Calculated properties

Compound	System	Functional	Remark	Vertical optical ionization energy, electron to the conduction band, initial charge state -3 [eV]	Photon energy of vertical emission on hole capture at charge -3, if radiative [eV]
β-Si3N4	defect pair of a N vacancy defect and a Si antisite on the N site (Vac_N–Si_N), at N sites with 3 Si neighbors (average 1.74 Å) and 3 Si neighbors (average 1.74 Å), spin moment 0 μB in the -2 charge state and 1 μB in the -3 charge state	HSE06	such energies were too low in their lab check	1.12	4.64